Calculated properties

Crystal & Symmetry & Method & Computed direct gap E$_g$^dir [eV] & Computed band-gap energy (incl. SOC) [eV] & lab value \\
\hline
Ag$_2$SnSe$_3$ & Cc & HSE & 1.26 & 1.19 & Ag2SnSe3 (phase not stated): band gap = 0.81 eV (293 K, photoelectric gap, photoconductivity) \\